- ordered Cs1.5K1.5Sb (space group #166): r2SCAN energy of formation -0.4 eV/atom
- SnCu2As2 (space group #122): PBEsol density of states within about 0.2 eV of the Fermi level 0.090 states/eV per atom
- CoPd2Zr (space group #123): SCAN+rVV10 net moment 0.2 μB/atom
- GaAuTe2 (space group R-3m): PBEsol density of states within about 0.2 eV of the Fermi level 0.487 states/eV per atom, mean Fermi velocity 8.871 10⁵ m/s
- AlCu6Zr (space group #123), in the unit cell of ZrPt6Al: HSE06 bulk modulus 68 GPa
- LuYAl6 (space group P4/mmm): PET-OMAD-S (machine-learned potential) elastic constant C44 61.88 GPa, Poisson's ratio (Hill average) 0.184, longitudinal speed of sound in a polycrystal 5.527 km/s, transverse speed of sound in a polycrystal 3.441 km/s, elastic Debye temperature 426.9 K
- TaVPt2 (space group P4/mmm): PBEsol (remark: doubtful) density of states within about 0.4 eV of the Fermi level 0.740 states/eV per atom
- Mn2CrMgB4 (space group #47): HSE06 bulk modulus 210 GPa
- Be2Si2PAs3 (space group C2): HSE06 volume 18 Å³/atom
- Sn6CoLa (space group #123), at 1.5 GPa: r2SCAN density of states within about 0.2 eV of the Fermi level 0.781 states/eV per atom
- ScSb3Se4Te2, sheet, uniaxial strain ε_yy = +3%, y in-plane and ⊥ shortest lattice vector: HSE06 calculated smallest direct gap 1.717 eV
- Yb4As2O (space group #139): MACE-MPA-0 (machine-learned potential) volume 22 Å³/atom
- CuAg2FeO4 (space group #10), applied [010]–[001] shear of +4.5%: r2SCAN density of states within about 0.2 eV of the Fermi level 0.190 states/eV per atom, spin polarisation near the Fermi level -22.00 %, largest spin moment on one atom 1.743 μB
- IrInF6 (space group #148): HSE06 energy of formation -2.1 eV/atom
- Ag2Cu3PdSn2 (space group Pm): r2SCAN mean distance from the Pd site to its 12 nearest neighbours 2.820 Å
- paramontroseite VO2, uniaxially strained by -2% along [001]: r2SCAN longest distance from O to its first shell of neighbours 2.080 Å, mean transverse strain 0.656 %